Crystal	Space group	System	Method	Remark	Result
zinc selenide (ZnSe)	F-43m	glide on (111) with slip vector 1/2[1-10], on the shuffle plane, slip plane compressed equibiaxially by 2%	PBEsol on r²SCAN geometries	not checked against measurements	unstable stacking energy, atoms relaxed only perpendicular to the fault plane 766 mJ/m²
beryllium oxide (BeO)	P6_3mc	glide on (0001) with slip vector 1/3[1-100], glide set, 3% normal extension of the slip plane, enthalpy-type fault energy at the fixed normal stress this strain produces	HSE06 on r²SCAN geometries	not checked against measurements	unstable stacking energy, atoms relaxed only perpendicular to the fault plane 1593 mJ/m²; generalized stacking fault energy (GSFE) at the end of the slip path, relaxed only normal to the fault plane 72.0 mJ/m²
Ge	Fd-3m	glide on (110) with slip vector 1/2[1-10]	LDA on r²SCAN geometries	not checked against measurements	unstable stacking energy, atoms relaxed only perpendicular to the fault plane 1338 mJ/m²
cadmium telluride (CdTe)	F-43m	glide on (111) with slip vector 1/2[1-10], shuffle set, free-electron concentration of 2×10²⁰ cm⁻³	LDA on r²SCAN geometries	not checked against measurements	unstable SFE with both in-plane and out-of-plane relaxation 383 mJ/m²
RuAl	Pm-3m	slip by 1/2[1-11] on (110), under 3% tensile strain along the plane's normal, counting the work against that constant stress	RPBE on r²SCAN geometries	not checked against measurements	unstable stacking energy, atoms relaxed only perpendicular to the fault plane 784 mJ/m²; generalized stacking fault energy (GSFE) at the end of the slip path, relaxed only normal to the fault plane 415 mJ/m²
Cu-Be compound CuBe	Pm-3m	glide on (112) with slip vector 1/2[11-1]	PBEsol on r²SCAN geometries	not checked against measurements	unstable stacking energy, atoms relaxed only perpendicular to the fault plane 826 mJ/m²; generalized stacking fault energy (GSFE) at the end of the slip path, relaxed only normal to the fault plane 385 mJ/m²
gallium phosphide (GaP)	P6_3mc	glide on (0001) with slip vector 1/3[2-1-10], cut between bilayers, i.e. shuffle set	HSE06 on r²SCAN geometries	not checked against measurements	unstable SFE with both in-plane and out-of-plane relaxation 1488 mJ/m²
gallium nitride (GaN)	P6_3mc	glide on (0001) with slip vector 1/3[2-1-10], cut between bilayers, i.e. shuffle set	LDA on r²SCAN geometries	not checked against measurements	unstable stacking energy, atoms relaxed only perpendicular to the fault plane 2503 mJ/m²
Hf	P63/mmc	slip by 1/3[-12-10] on (10-11)	r2SCAN	not checked against measurements; this method probably overstates the magnetism	unstable stacking energy, atoms relaxed only perpendicular to the fault plane 922 mJ/m²; normalized displacement at the GSFE curve maximum, with atoms relaxed only normal to the fault plane 0.5; ideal shear strength (atoms relaxed only normal to the slip plane) 10.59 GPa
Rh	Fm-3m	slip by 1/2[1-10] on (111)	RPBE on r²SCAN geometries	not checked against measurements	unstable SFE with both in-plane and out-of-plane relaxation 433 mJ/m²
indium phosphide (InP)	P6_3mc	glide on (10-10) with slip vector 1/3[-12-10], slip plane in the smaller of the interplanar spacings, 1.20 Å	HSE06 on r²SCAN geometries	not checked against measurements	unstable stacking energy, atoms relaxed only perpendicular to the fault plane 1646 mJ/m²
zinc sulfide (ZnS)	F-43m	glide on (111) with slip vector 1/2[1-10], shuffle set, free-hole concentration of 2×10²⁰ cm⁻³	LDA on r²SCAN geometries	not checked against measurements	unstable SFE with both in-plane and out-of-plane relaxation 868 mJ/m²
Si	Fd-3m	slip by 1/6[11-2] on (111), in the glide set, beside an intrinsic fault, as in twinning	HSE06 on r²SCAN geometries	not checked against measurements	unstable stacking fault energy γ_usf relative to the perfect crystal, relaxed only along the fault normal 2020 mJ/m²; generalised planar fault energy at full slip, measured from the fault-free crystal, with relaxation restricted to the normal direction 38.0 mJ/m²
Al	Fm-3m	slip by 1/6[11-2] on (111), under 2% compressive biaxial strain in the plane	RPBE on r²SCAN geometries	not checked against measurements	unstable stacking energy, atoms relaxed only perpendicular to the fault plane 152 mJ/m²; generalized stacking fault energy (GSFE) at the end of the slip path, relaxed only normal to the fault plane 117 mJ/m²
Mo	Im-3m	glide on (110) with slip vector 1/2[1-11], biaxially compressed by 2% in the plane	r2SCAN	not checked against measurements	unstable stacking energy, atoms relaxed only perpendicular to the fault plane 1481 mJ/m²; normalized displacement at the GSFE curve maximum, with atoms relaxed only normal to the fault plane 0.5; ideal shear strength (atoms relaxed only normal to the slip plane) 18.29 GPa
ZrN	Fm-3m	slip by 1/2[1-10] on (110), under 3% tensile strain along the plane's normal, counting the work against that constant stress	RPBE on r²SCAN geometries	not checked against measurements	unstable stacking energy, atoms relaxed only perpendicular to the fault plane 764 mJ/m²